DFT results

When a neutral Pb antisite on the S site (next to 6 Pb) in PbSnS2 in R-3m (32-atom supercell, elemental reference states) is calculated with HSE06 hybrid DFT (remark: doubtful: it includes the strain energy of another functional's geometry), the defect formation enthalpy ΔHf is 3.41 eV. We ran r2SCAN meta-GGA on ZrMoSi(010) in Pnma (film 7.0 angstroms in thickness) and found that its calculated band gap is 0.00 eV. We ran DFT-LDA on Zr4AuAs(101) in P4/mcc (film 8.4 angstroms in thickness) (remark: doubtful: it includes the strain energy of another functional's geometry) and found that its surface energy γ is 1.97 J m⁻². We ran rVV10 on Li2IrBr6 in P-31m and found that its density of states within about 0.4 eV of the Fermi energy is 0.638 states/eV per atom, its degree of spin polarisation around EF is -14.19 %, its isotropic shear modulus μ (Hill approximation) is 7.55 GPa, its Young's modulus (Voigt–Reuss–Hill average) is 20.07 GPa, its single-crystal elastic constant C11 is 43.31 GPa and its single-crystal elastic constant C12 is 16.17 GPa. When the (11-20) surface of Ba2Pt6GeAs in R-3m (10.0 Å film) is calculated with r2SCAN meta-GGA, the density of states within about 0.2 eV of the Fermi energy is 0.367 states/eV per atom. We ran PET-MAD-S 1.6 (machine-learned potential) on ordered Ba0.5Sr0.5CdSbBr in P2/m and found that its formation energy from the elements is -1.39 eV atom⁻¹. We ran v2-sregTM on YScInAl(110) in F-43m (film 5.0 angstroms in thickness) and found that its density of states within about 0.2 eV of the Fermi energy is 0.990 states/eV per atom. When a Cr-on-Nb substitution in ZrNbTe4 in P-3m1 (site fraction 1/4) is calculated with r2SCAN+rVV10, the density of states within about 0.4 eV of the Fermi energy is 0.339 states/eV per atom, the degree of spin polarisation around EF is 17.58 %, the total magnetization of the cell is 4.905 Bohr magnetons and the largest local magnetic moment (spin contribution) is 3.223 Bohr magnetons. We ran DFT (PBEsol) on Y3PdAg2(11-20) in P-3m1 (film 7.5 angstroms in thickness) and found that its E_vac − EF is 3.33 eV. When the (0001) surface of IrAl3 in P63/mmc (11.6 Å film) is calculated with DFT (PBEsol), the surface energy γ is 1.60 J m⁻². We ran SOGGA on Y5PdCu4(110) in P4/mmm (film 9.7 angstroms in thickness) and found that its density of states within about 0.2 eV of the Fermi energy is 0.850 states/eV per atom. When ordered Cd0.2Zn0.8Se0.8Te0.2(100) in I-4m2 (film 4.1 angstroms in thickness) is calculated with mBEEF, the ionisation energy is 5.83 eV. We ran DFT (PBEsol) on a Ge-on-P substitution in Al4N3P in P3m1 (site fraction 1/4) and found that its density of states within about 0.4 eV of the Fermi energy is 0.154 states/eV per atom. We ran r2SCAN+D3(BJ) on Ta5Se2 in I4/mmm and found that its average volume per atom is 18.7 Å^3/atom. When ordered Mg0.2Cd0.8S0.6Te0.3Se0.1 in Pm is calculated with DFT (PBEsol), the hole effective mass (harmonic mean over directions) is 0.302 mₑ and the MgCd4S3Se2–MgCd4S3Te2 mixing energy (R3m endmembers as reference) is 5.870 meV atom⁻¹. We ran r2SCAN meta-GGA on the (100) surface of Ti2Cu3Al in Cmmm (6.2 Å film) (remark: doubtful) and found that its E_vac − EF is 4.26 eV. When a two-dimensional structure of SiTe in Cmc21 (number of layers: 1) is calculated with rVV10, the cleaving energy is 0.41 J m⁻². When a neutral Rh vacancy in Rh4Zn2SnSi in P4/mmm (32-atom cell, from the pure elements) is calculated with DFT (PBEsol), the defect formation enthalpy ΔHf is 1.41 eV. We ran r2SCAN meta-GGA on Zr2Sc16As6P9S3 in P1 (dopants close together) (remark: doubtful: the reference from which the result counts may be unsound) and found that its pairwise interaction energy ΔE_int (positive = repulsive) is -0.223 eV. We ran DFT (PBEsol) on Zr4Co4AlGa in C2/m (remark: doubtful: it relaxed to a cell whose proportions differ from the given one's by over 8%) and found that its formation energy from the elements is -0.50 eV atom⁻¹. When a Br-on-Te substitution in La2BiTe in R-3m (site fraction 1/7) is calculated with PET-OMat-S (machine-learned potential), the energy of substitution is 0.50 eV. When Zr2Co2Sn(110) in Cmmm (film 11.2 angstroms in thickness) is calculated with DFT (PBEsol), the calculated band gap is 0.00 eV. When a neutral missing Ba atom (9-fold site) in Ba3Sc2O7 in I4/mmm (simulation box of 60 atoms) is calculated with HSE06 hybrid DFT (remark: doubtful: a missing or small moment may come from starting with too little spin, or none), the density of states within about 0.4 eV of the Fermi energy is 0.761 states/eV per atom. We ran HSE06 hybrid DFT on the (100) surface of Nb2Se in C2/m (6.9 Å film) and found that its E_vac − EF is 3.78 eV.